Calculated properties

Si3H8 on α-cristobalite SiO2(101) with 4.9 single silanols per nm², coverage 0.61 per nm², intact | r2SCAN+rVV10 | surface preparation energy (distortion to the adsorption geometry): 0.01 eV | adsorbate strain energy (distortion/interaction analysis): 0.02 eV | interaction energy of the deformed adsorbate and surface: -0.51 eV | ΔEc,nl on adsorption (nonlocal dispersion term): -0.31 eV